Simulation summary

SiCl(CH3)3* fragmentation step giving SiCl(CH3)2* + CH3* on an Mo(110) slab | harmonic transition-state theory on RPBE//rev-vdW-DF2 (remark: the path may rise further; only an estimate, as no saddle converged; a reactant or product has no intact minimum; further bonds break past the saddle; the reactant is unbound in this method, so this means little) | log10(kf/s⁻¹) at 200 °C: 3.6 | log10(kf/s⁻¹) at 300 °C: 5.0 | log10(kf/s⁻¹) at 400 °C: 6.0